Calculated properties

With r2SCAN+U, we obtain for MnInCrO4 (space group Imma) an atomic volume of 12.0 Å3/atom.
Calculations on Fe2V4O13 (space group P21/c, #14) with r2SCAN+U yield a 44 component of the elastic stiffness tensor in Voigt notation of 21.0 GPa, a 55 component of the elastic stiffness tensor in Voigt notation of 25.3 GPa, a 66 component of the elastic stiffness tensor in Voigt notation of 41.7 GPa, a 15 component of the elastic stiffness tensor in Voigt notation of 12.0 GPa, a 25 component of the elastic stiffness tensor in Voigt notation of 6.6 GPa and a 35 component of the elastic stiffness tensor in Voigt notation of 14.6 GPa.
With DFT-r2SCAN, we obtain for BaCaZn3 (space group Cmcm, #63) (remark: metallic, and in good metals electrons carry most of the heat) a Pugh's ductility index (B/G) of 3.79, a longitudinal wave speed c_L of 3.10 km s⁻¹, a sound velocity v_T (shear mode) of 1.37 km s⁻¹, a Debye-averaged speed of sound of 1.54 km s⁻¹, a Debye temperature θ_D of 152 K and a minimum lattice thermal conductivity of 0.36 W m⁻¹ K⁻¹.
With DFT-r2SCAN, we obtain for Mg2AlSn (space group I4/mmm, #139) an EFG asymmetry (Sn) of 0.00.
Calculations on BiNi2O4 (space group Fd-3m, #227) with r2SCAN+U yield a calculated E_gap with SO coupling of 0.00 eV.
Calculations on MnIrO4 (space group Cmmm) with r2SCAN+U yield a nearest-neighbour Mn–O distance of 1.90 Å and a nearest-neighbour Ir–O distance of 1.92 Å.
With DFT-r2SCAN, we obtain for Cs2B12Cl12 (space group R-3) a 15 component of the elastic stiffness tensor in Voigt notation of -0.5 GPa.
Calculations on riotintoite (Al(SO4)(OH)·3H2O) with r2SCAN+rVV10 yield a nearest-neighbour H–O distance of 0.97 Å, a nearest-neighbour S–O distance of 1.46 Å and a nearest-neighbour Al–O distance of 1.87 Å.
Calculations on VCrCoGa (space group F-43m, #216) with DFT-r2SCAN yield a volume-normalised absorption cross-section of a small spherical particle in water over 400–700 nm of 7.7 μm²/μm³ and a volume-normalised absorption cross-section of a small spherical particle in water over 700–1350 nm of 3.2 μm²/μm³.
With DFT-HSE06, we obtain for TlRa2BiO6 (space group I4/m, #87) a calculated bandgap energy of 0.19 eV.
With DFT-r2SCAN, we obtain for Zr3Pt3Sb4 (space group I-43d) a Zr 4d electron count per atom (filled states) of 3.0, a Zr 4d-band center vs. VBM (occupied states) of -2.30 eV, a Pt 5d electron count per atom (filled states) of 9.0, a Pt 5d-band center vs. VBM (occupied states) of -3.94 eV, a Sb 5s electron count per atom (filled states) of 1.6 and a Sb 5s-band center vs. VBM (occupied states) of -9.60 eV.
Calculations on Sr2Pd4AuSn3 (space group P-4m2, #115) with DFT-r2SCAN yield an E_f of -0.69 eV atom⁻¹.